N(O) in Sr₃AlO₄H (space group I4/mcm, tetragonal) (sublattice concentration 1/16) was studied in HSE06, where its computed energy gap between occupied and unoccupied states equals 2.804 eV, its total spin moment m_s of the cell equals 1 μB and its largest local magnetic moment (spin contribution) equals 0.640 μB.

Ti₃TaCoAl₅ (space group P4mm, tetragonal) was studied in PET-OMat-S (machine-learned potential), where its stiffness matrix element C44 equals 114.4 GPa, its Poisson's ratio (Voigt–Reuss–Hill average) equals 0.251, its polycrystalline longitudinal elastic wave velocity v_l equals 6.336 km s⁻¹, its transverse sound velocity v_t of the polycrystalline aggregate equals 3.654 km s⁻¹ and its Debye characteristic temperature from elastic data equals 485.3 K.

Within rVV10, LiSnS₂(11-20) surface (space group R-3m, rhombohedral) (slab thickness = 9.4 Å) is found to have a computed VBM–CBM gap of 0.00 eV.

Within N12, Sc8MnFeCu6 (space group Fmmm) (remark: doubtful: it includes the strain energy of another functional's geometry) is found to have a formation enthalpy of -0.10 eV/atom.

Within PBEsol, Scᵢ⁰ in ScSnF₅ (space group C2/c, monoclinic) (28-site supercell) is found to have a total spin moment m_s of the cell of 1 μB and a largest local magnetic moment (spin contribution) of 0.165 μB.

Within HISS, Ti(Sn)⁰ in Zr₂TiSn (space group P4/mmm, tetragonal) (32-site supercell) is found to have an electronic DOS in a window of about ±0.4 eV centered on the Fermi energy of 0.807 states/eV per atom.

Within vdW-DF3-opt1, Sc₃Pt₂Al(100) surface (space group Immm, orthorhombic) (slab thickness = 3.5 Å) (remark: doubtful: it includes the strain energy of another functional's geometry) is found to have a surface energy of 1.52 J m-2.

The (11-20) surface of Cd4ZnS5 (space group R3m) (8.1 Å film) was studied in HSE06, where its surface energy equals 0.37 J m-2.

Within PBEsol, Yᵢ⁰ in RbYTl₂Cl₆ (space group R3, rhombohedral) (30-site supercell) is found to have a total spin moment m_s of the cell of 1 μB and a largest local magnetic moment (spin contribution) of 0.178 μB.

ZrSiSe₄ (space group I4₁/a, tetragonal) was studied in PBEsol, where its computed VBM–CBM gap equals 0.00 eV.

MgHfCuZn (space group F-43m, cubic) was studied in r2SCAN, where its lattice parameter a equals 6.389 Å.

Bᵢ⁰ in Fe₆CoGe (space group R-3m, rhombohedral) (32-site supercell) was studied in r2SCAN, where its electronic DOS in a window of about ±0.4 eV centered on the Fermi energy equals 0.507 states/eV per atom, its spin polarization around the Fermi energy equals -33.64 %, its total spin moment m_s of the cell equals 69.03 μB and its largest local magnetic moment (spin contribution) equals 2.914 μB.

Sn₂PtSe₆ (space group P-31m, trigonal) was studied in r²SCAN+rVV10, where its computed VBM–CBM gap equals 1.06 eV.

Within r²SCAN-L, Seᵢ⁰ in NiAs-type MgSe (36-atom simulation cell, Se-rich chemical potentials) is found to have a formation energy E_f of 2.52 eV.

Zr(Hf) (site 1 of 3) in Hf₅Fe₄Al (space group P4/mmm, tetragonal) (sublattice concentration 1/20) was studied in PBEsol, where its electronic DOS in a window of about ±0.4 eV centered on the Fermi energy equals 0.631 states/eV per atom, its spin polarization around the Fermi energy equals 27.79 %, its total spin moment m_s of the cell equals 3.948 μB and its largest local magnetic moment (spin contribution) equals 0.647 μB.

CdAl₂Te₄ (space group P-42m, tetragonal) was studied in LDA, where its computed maximum bandgap in the neighbourhood of the Fermi energy equals 1.272 eV and its computed energy gap between occupied and unoccupied states equals 1.272 eV.

Y₂Au₂Sn(101) surface (space group P4₂/mnm, tetragonal) (slab thickness = 10.7 Å) was studied in r²SCAN+rVV10, where its surface energy equals 1.24 J m-2.

Rb₂CaZn₂S₄ (space group C2/m, monoclinic) was studied in SevenNet-0 (machine-learned potential), where its Debye characteristic temperature from elastic data equals 230.1 K.

LaTeO₄F (space group C2/m, monoclinic) was studied in LDA, where its electron effective mass equals 0.85 m_0.

Siᵢ⁰ in ordered Sn₀.₂Si₀.₈ (space group Imma, orthorhombic) (50-site supercell) was studied in LDA (remark: doubtful), where its total spin moment m_s of the cell equals 0.000 μB.

Within HSE12s, the (100) surface of Ti5In (space group Cmmm) (8.2 Å film) (remark: doubtful: it includes the strain energy of another functional's geometry) is found to have a surface energy of 1.90 J m-2.

Ag(Mg) (site 3 of 3) in Ba₂Mg₄Sn₃Ge (space group C222, orthorhombic) (sublattice concentration 1/12) was studied in r2SCAN, where its electronic DOS in a window of about ±0.4 eV centered on the Fermi energy equals 0.319 states/eV per atom.

N substituting for O in NaBa3BiO6 (space group R-3c) (1 in 24) was studied in r2SCAN, where its total spin moment m_s of the cell equals 1 μB and its largest local magnetic moment (spin contribution) equals 0.780 μB.

Within r2SCAN, Pd₂Pt₆Si (space group Immm, orthorhombic) is found to have an electronic DOS in a window of about ±0.4 eV centered on the Fermi energy of 0.915 states/eV per atom.

Sc₄AlInN₆ (space group Cmmm, orthorhombic) was studied in MS2 (remark: doubtful: it includes the strain energy of another functional's geometry), where its formation energy referenced to the I4/mmm phases of Sc₂InN₃ and Sc₂AlN₃ equals 19.83 meV per atom.

Within PBEsol, V(F)⁰ (site 1 of 3) in FrY₂F₇ (space group Cmmm, orthorhombic) (30-atom supercell, referenced to the pure elements) is found to have a formation energy E_f of 6.50 eV.

Cs₂PdSb₂(010) surface (space group Cmcm, orthorhombic) (slab thickness = 22.6 Å) was studied in HSE06, where its computed minimum vertical band gap equals 1.587 eV.

V(In)⁰ in Ba₉In₄ (space group P-1, triclinic) (26-site supercell) was studied in BEEF-vdW, where its electronic DOS in a window of about ±0.4 eV centered on the Fermi energy equals 1.183 states/eV per atom.

V(P)⁰ in LiBaP (space group P6₃/mmc, hexagonal) (24-site supercell) was studied in PBEsol+D3(BJ), where its computed maximum bandgap in the neighbourhood of the Fermi energy equals 0.222 eV and its computed energy gap between occupied and unoccupied states equals 0.000 eV.

Y₃C₂(11-20) surface (space group R-3m, rhombohedral) (slab thickness = 3.6 Å) was studied in r2SCAN, where its mean nearest-neighbor separation equals 2.232 Å, its height difference between the highest and lowest nuclei in the film equals 1.795 Å and its smallest interatomic separation equals 2.192 Å.

CoPtNi₅ (space group R3m, rhombohedral) was studied in PBEsol, where its mean atomic volume equals 11.3 Å³/atom.

Within r²SCAN+rVV10, InGa₄P₄As(11-20) surface (space group R3m, rhombohedral) (slab thickness = 7.9 Å) is found to have a surface energy of 0.90 J m-2.